Simulation summary

Calculations on the reaction C5H7O2* + H* → Hacac at a full inhibitor layer of acetylacetone (enol) (bound by Hacac + OH* → C5H7O2* + H2O; 3.0 per nm²) on monoclinic ZrO₂(-111), hydroxylated (4.5 bridging OH per nm²) (1.33 nm² cell) with transition-state theory on r²SCAN+rVV10 (remark: this method missed its lab check on layers' densities and losses; a higher saddle may lie on the way; from a constrained structure, not a true saddle; with estimated vibrations) yield an Arrhenius parameter E_a for the forward rate constant at 250 °C of 2.93 eV, a log10 of the forward pre-exponential factor (in s⁻¹) at 250 °C of 13.5 and a common logarithm of the forward-reaction rate coefficient in s⁻¹ at 250 °C of -14.8. Calculations on the antiphase boundary on (110) in BN (space group F-43m) (after sliding sideways from the ideal structure, under 2% tensile biaxial strain in the plane, repeated every 30 Å) with HSE06 on r²SCAN geometries (remark: not checked against measurements) yield a theoretical band-gap shrinkage of 1.230 eV, a valence band edge shift with respect to the perfect crystal of 1.174 eV, a conduction band minimum relative to that of the pristine bulk of -0.056 eV and a theoretical band gap of the perfect crystal of 5.604 eV. With r²SCAN+rVV10, we obtain for the reaction Zr(NMe2)4 → Zr(NMe2)3* + NMe2* (Zr(NMe2)4 = tetrakis(dimethylamido)zirconium) on bare Mo(110) (1.12 nm² cell) (remark: this method missed its lab check on barriers; a higher saddle may lie on the way) a ΔE‡ relative to the separated reactants of -3.42 eV. Calculations on interstitial H next to interstitial O in 4H-SiC (space group P63mc) (4H polytype, charge +1, Cs symmetry) with HSE06 at r²SCAN's lattice yield a hydrogen–carbon bond distance in the defect center of 1.091 Å and an oxygen–carbon bond distance in the defect center of 1.406 Å. Calculations on HfCl4 adsorbed on a full inhibitor layer of 2,2,6,6-tetramethyl-3,5-heptanedione (enol) (bound by Hthd → C11H19O2* + ½ H2; 1.3 per nm²) on pristine W(110) (1.48 nm² cell) with r²SCAN+rVV10 (remark: not checked against measurements; it binds more strongly between the inhibitors) yield a molecular adsorption energy (negative if bound) of -0.55 eV. Calculations on Ca-doped polar orthorhombic HfO₂ (Pca2₁) with Ca on 3.12% of cation sites and charge-compensating vacancies on 1.56% of O sites ((111) film at -2% biaxial strain, one quasi-random Hf31CaO63 cell, uniform polarization reversal with oxygen crossing the cation planes, through Pbcm) with LDA (remark: the same calculation in r2SCAN+rVV10 missed its lab check; real films switch at far lower fields) yield an intrinsic coercive field for forward switching, from the steepest slope of the energy path of 18.9 MV/cm and an intrinsic coercive field for backward switching, from the steepest slope of the energy path of 22.3 MV/cm. Calculations on Sr (single atom) / free-standing pristine 1L 1H-NbS₂ with rev-vdW-DF2 (remark: the same calculation in r2SCAN+rVV10 missed its lab check) yield an adsorption energy at the most stable site, relative to the isolated atom (positive = bound) of 5.11 eV, a transition-state energy for penetration relative to the free atom of 1.01 eV, an energy change on moving one Sr atom from the bulk to its most stable site of -3.53 eV and an energy at the through-sheet saddle point with respect to bulk strontium of 2.60 eV. Calculations on the etch step *NH2 + *NH → *N + NH3(g) (NH3 forming from NH2 and a neighbouring NH; once the site has reacted with 3 HF) on clean AlN(10-10) surface (0.93 nm² cell) with r²SCAN+rVV10 (remark: not checked against measurements; the initial surface may have a lower form) yield a ΔE_rxn including desorption of the products of 4.93 eV and a ΔE_rxn before desorption of the products of 2.79 eV.